First-principles data

At the TASK level, ZrCo3Si2 (C2/m) shows an electronic DOS in a window of about ±0.4 eV centered on the Fermi energy of 0.620 states/eV per atom.

At the DFT (PBEsol) level, Au6CuInSn8 (P-3m1) (remark: doubtful) shows an electronic DOS in a window of about ±0.4 eV centered on the Fermi energy of 0.353 states/eV per atom.

At the rev-vdW-DF2 level, cubic Po1 Y1 (No. 225) shows an electronic DOS in a window of about ±0.4 eV centered on the Fermi energy of 0.644 states/eV per atom.

According to optB86b-vdW, orthorhombic Co2 Ge1 Si1 V1 (No. 63) has an electronic DOS in a window of about ±0.4 eV centered on the Fermi energy of 1.019 states/eV per atom, a spin polarization near the Fermi level of 17.91 % and a largest single-site spin moment (m_max) of 0.790 μ_B.

According to hybrid DFT (HSE06), monoclinic Fe2 Ge1 Sc4 Si3 (No. 8) has an electronic DOS in a window of about ±0.4 eV centered on the Fermi energy of 0.315 states/eV per atom.

At the rSCAN level, germanium replacing aluminum (next to 6 Al and 6 Nb) in tetragonal Al5 Nb3 (No. 123) (1 in 20) shows an electronic DOS in a window of about ±0.4 eV centered on the Fermi energy of 0.419 states/eV per atom.

According to PBEsol+SOC, a neutral Mg-on-In antisite in Mg3In (P63/mmc) (24-atom cell) has an electronic DOS in a window of about ±0.4 eV centered on the Fermi energy of 0.425 states/eV per atom.

According to DFT (r2SCAN), a neutral boron vacancy defect in tetragonal B1 Ca1 Ru1 (No. 129) (24-atom cell) has an electronic DOS in a window of about ±0.4 eV centered on the Fermi energy of 0.677 states/eV per atom.

According to r2SCAN+D3(BJ), nitrogen replacing oxygen (14-fold site) in tetragonal Ba3 Ga1 O5 (No. 140) (1 in 20) has an electronic DOS in a window of about ±0.4 eV centered on the Fermi energy of 0.924 states/eV per atom.

According to DFT (PBEsol), cadmium replacing tin in tetragonal Pd1 Pt6 Sn1 (No. 123) (1 in 4) has an electronic DOS in a window of about ±0.4 eV centered on the Fermi energy of 1.028 states/eV per atom.

At the optPBE-vdW level, IrCuS3 (C2/m) shows an electronic DOS in a window of about ±0.4 eV centered on the Fermi energy of 0.513 states/eV per atom.

At the DFT (r2SCAN) level, manganese replacing iron in hexagonal Al3 Fe1 Ti2 (No. 194) (25% Mn) (remark: doubtful: the cells may be in different spin or electronic states, so their differences needn't come from the stated change) shows an electronic DOS in a window of about ±0.4 eV centered on the Fermi energy of 0.770 states/eV per atom, a spin polarization near the Fermi level of 2.78 % and a cell spin magnetic moment of 9.195 μ_B.